Simulation summary

## reaction Ru(CH2CHCHCH2)(PhEt)* → Ru(cyclo[C(CH2CH2)CHCHCHCHCH])(CH2CHCHCH2)* + H* on Ru(10-15), PhEt: ethylbenzene
optB88-vdW//rev-vdW-DF2 results
remark: the same calculation in rev-vdW-DF2 missed its lab check; DFT didn't follow the whole path; further bonds break past the saddle
activation barrier from the adsorbed reactant: 0.90 eV
energy of the transition state relative to the gas-phase reactant: -3.55 eV

## I atom transfer from adsorbed SiBr3I to the Si-terminated C54-TiSi2(111) surface, leaving SiBr3*
r2SCAN+rVV10//rev-vdW-DF2 results
remark: the same calculation in rev-vdW-DF2 missed its lab check
activation barrier from the adsorbed reactant: 0.24 eV
energy of the transition state relative to the gas-phase reactant: -0.27 eV

## detachment of N(CH3)2 from the Mo adatom of Mo(N(CH3)2)* on Mo(110), with N(CH3)2 remaining on the surface
r2SCAN+rVV10//rev-vdW-DF2 results
remark: the same calculation in rev-vdW-DF2 missed its lab check
activation barrier from the adsorbed reactant: 0.46 eV

## H-transfer step from adsorbed CH2CHCHCH2 to the Rh(111) surface, CH2CHCHCH2* → CH2CHCHCH* + H*
rev-vdW-DF2 results
remark: this method missed its lab check
activation barrier from the adsorbed reactant: 0.50 eV
energy of the transition state relative to the gas-phase reactant: -1.82 eV

## reaction Ir(EtCp)(cod)* → Ir(cod)* + (EtCp)* on Ir(111) precovered with 1.2 (EtCp) per nm², 1.61 nm² cell, cod: 1,5-cyclooctadiene
rev-vdW-DF2 results
remark: this method missed its lab check on clean surfaces' barriers; the barrier may be too high, as the path starts above the reactants' lowest state; the saddle is mainly another motion than the bond's breaking
activation barrier from the adsorbed reactant: 1.32 eV

## the reaction AlH3* → AlH2* + H* on Al-terminated RuAl(100)
rev-vdW-DF2 results
remark: this method missed its lab check
activation barrier from the adsorbed reactant: 0.83 eV
energy of the transition state relative to the gas-phase reactant: -1.58 eV

## W(CH3)Cl4* fragmentation step giving WCl4* + CH3* on an W(110) slab
RPBE//rev-vdW-DF2 results
activation barrier from the adsorbed reactant: 0.53 eV

## the reaction AlH3(N(CH3)3)* → AlH3* + N(CH3)3* on Al-terminated θ-CuAl2(001) precovered with 15.7 Al per nm², 1.46 nm² cell
r2SCAN+rVV10//rev-vdW-DF2 results
remark: the same calculation in rev-vdW-DF2 missed its lab check on clean surfaces' barriers; the barrier may be too high, as the path starts above the reactants' lowest state; only an estimate, as no saddle converged
activation barrier from the adsorbed reactant: 0.85 eV
energy of the transition state relative to the gas-phase reactant: -0.50 eV
energy of the transition state less that on the clean surface, both relative to the gas: 0.53 eV